We ran PBEsol on PbRuTeO6 (P312) (+2% biaxial strain in the (0001) plane, other dimensions held) and found that its largest spin moment on one atom is 1.203 μB, its energy relative to the unstrained cell is 11.37 meV/atom and its mean in-plane stress, positive in tension is 6.187 GPa.

When the chromium aluminum sulfide CrAlS3 (Cmc21) is calculated with DD-r2SCANH, the largest spin moment on one atom is 2.951 μB.

When Cu2MnSiSe4 (I-42m) (+1.6% biaxial strain in the (001) plane, other dimensions held) is calculated with M06-SX, the largest spin moment on one atom is 4.569 μB.

We ran PBEsol on YFeB2O6 (R-3) (remark: not the ground state) and found that its largest spin moment on one atom is 3.982 μB.

We ran revTPSS on the titanium vanadium bromide TiVBr6 (P-31m) (constrained to the HfVBr6 lattice) and found that its largest spin moment on one atom is 2.225 μB.

When the yttrium molybdenum oxide YMoO3 (Pnma) (+2.4% strain applied along the [001] axis) is calculated with HSE06 (remark: not the ground state), the largest spin moment on one atom is 1.941 μB, the energy relative to the unstrained cell is 3.618 meV/atom and the uniaxial stress, positive in tension is 3.966 GPa.

When the hafnium vanadium titanium sulfide HfVTi2S8 (P3m1) (constrained to the HfZrTi2S8 lattice) is calculated with r2SCAN, the largest spin moment on one atom is 1.309 μB.

When Rb2V2Br3Cl3 (Pm) is calculated with HSE03 (remark: not the ground state), the largest spin moment on one atom is 2.636 μB.

When CrTiSi3C5 (P3m1) (ε_biax = -1% in the (0001) plane) is calculated with r2SCANh, the largest spin moment on one atom is 2.039 μB, the energy relative to the unstrained cell is 3.390 meV/atom and the mean in-plane stress, positive in tension is -4.973 GPa.

When the europium iron hydride Eu2FeH6 (Fm-3m) (ε_biax = -1% in the (001) plane) is calculated with PBEsol+SOC, the largest spin moment on one atom is 6.504 μB and the largest orbital moment on one atom, in size is 0.397 μB.

When Cs2KMoBrF5 (I4mm) (ε_biax = -3% in the (001) plane) is calculated with HSE06, the largest spin moment on one atom is 1.975 μB, the energy relative to the unstrained cell is 3.169 meV/atom and the mean in-plane stress, positive in tension is -0.502 GPa.

We ran HSE03 on zircon dysprosium vanadate and found that its largest spin moment on one atom is 4.912 μB. In experiments on DyVO4 (I41/amd), the ordered moment is 9 μB (for Dy, 1.85 K).

When NaNiCl3 (R-3) is calculated with SCAN, the largest spin moment on one atom is 1.625 μB.

We ran DD-RSH-CAM on the magnesium nickel oxide Mg3NiO4 (Pm-3m) (-1.5% strain applied along the [110] axis) and found that its largest spin moment on one atom is 1.816 μB.

We ran PBEsol+SOC on Gd2CN2O2 (P-3m1) and found that its largest spin moment on one atom is 6.738 μB and its largest orbital moment on one atom, in size is 0.015 μB.

We ran LDA+U on K2VI3F (Immm) and found that its largest spin moment on one atom is 2.687 μB.